Simulation summary

K2SnZrSe4 [#10], substitutional hafnium impurity at the zirconium site, substituted fraction x = 1/4 by r²SCAN+rVV10 (remark: doubtful: it includes the strain energy of another functional's geometry) → substitution energy 0.19 eV
ordered Hf0.6Zr0.4S1.2Te0.8 [#8] by rev-vdW-DF2 → density of states within about 0.4 eV of the Fermi level 0.233 states/eV per atom
CaYNi2As2 [#194], neutral yttrium vacancy defect, 36-atom supercell by PBEsol+DMFT → largest lasting moment of a d shell in the paramagnet 0.138 μB, largest instantaneous moment of a d shell 0.980 μB
Cu7Si [#225], substitutional germanium impurity at the silicon site, substituted fraction x = 1/4 by PET-OMAD-S (machine-learned potential) → substitution energy 0.39 eV